Computed values

BaMgAgGa (R3m), neutral Xe interstitial, 32-atom cell, from the pure elements | PET-OMat-S (machine-learned potential) | formation energy 2.07 eV
In2SeS (Imm2), neutral H interstitial, 32-atom cell, from the pure elements | MS0 (remark: doubtful: it includes the strain energy of another functional's geometry) | formation energy 1.48 eV
Ti2Co4Al3 (P-3m1), neutral Co vacancy (8-fold site), 36-atom cell, from the pure elements | r2SCAN meta-GGA | formation energy 1.39 eV
Si (C2/m), neutral lattice vacancy (site 2 of 3), 54-atom cell, chemical potentials of the pure elements | AM05 (remark: doubtful: it includes the strain energy of another functional's geometry) | formation energy 3.56 eV
Au4Hf2ZrSn4 (I-42m), neutral Au interstitial, 33-atom cell, from the pure elements | DFT (PBEsol) | formation energy 0.38 eV
Ag4CuIn (P3m1), neutral In vacancy, 24-atom cell, from the pure elements | MS0 (remark: doubtful: it includes the strain energy of another functional's geometry) | formation energy -0.28 eV
Ta-Nb-Ru-Co compound TaNbRu4Co2 (P4/mmm), neutral Ta antisite on the Nb site, 32-atom cell, chemical potentials of the pure elements | HSE06 hybrid DFT (remark: doubtful: it includes the strain energy of another functional's geometry) | formation energy -0.26 eV
lead tin selenide (Pb3SnSe4) (I4/mmm), neutral H interstitial defect, 32-atom cell, chemical potentials of the pure elements | HSE06 hybrid DFT (remark: doubtful) | formation energy 1.33 eV